DFT results

crystal, symmetry, method, remark, result
intermetallic YMn2Sn2, "I4/mmm, #139", r2SCAN meta-GGA, not the ground state, density of states within about 0.2 eV of the Fermi energy 0.378 states/eV per atom; spin polarisation of the electronic states near the Fermi level -42.94 %; highest spin moment of any atom 4.067 μB
HfZrSnS6 (hafnium zirconium tin sulfide), "Cm, #8", vdW-DF3-opt1, -, formation enthalpy -1.29 eV/atom